Task: estimate the r²SCAN+rVV10 result for (001)-oriented o-Hf0.5Zr0.5O2 (Pca2_1) between two shorted LaNiO3(001) electrodes terminated by NiO2 planes (8 cation planes thick, ordered alloy, cubic perovskite LaNiO3 strained to fit the film, abrupt single-domain model, polarization counted from cubic fluorite) (remark: not checked against measurements; the electrode is strained by up to 6.2%; an electrode reconstructed; a band edge is near the Fermi level in r2SCAN+rVV10, so carriers may spill into the film).
Answer: out-of-plane E-field in the film (negative if depolarizing) -2.2 MV/cm

Q: What does r²SCAN+rVV10 give for a shorted capacitor of wurtzite AlN (0001) between CoAl(110) electrodes (8 cation planes thick, CsCl-type CoAl strained to fit the film, abrupt single-domain model) (remark: not checked against measurements)?
A: The out-of-plane E-field in the film (negative if depolarizing) is 3.2 MV/cm.